Calculated properties

* otherwise clean AlAs(110) surface, reaction Ga(C2H5)2* → GaC2H5* + H* + C2H4(g) (β-hydride elimination; the group's β H atom goes to a surface Al atom that is three or more bonds from its site) at two bonded surface atoms (Al-H and As-Ga(C2H5)2), 1.36 nm² simulation cell: r2SCAN+rVV10 d(H–Al) at the TS (bond formed) 1.92 angstrom, TS bond length of the C–H bond that is cleaved 1.66 angstrom, transition-state interatomic distance of the Ga–C bond broken in the reaction, smaller of two values 2.10 angstrom, TS bond length of the longer of the two Ga–C bonds that are cleaved 2.42 angstrom, lower bound on ν‡ (imaginary mode, absolute value) 693 cm⁻¹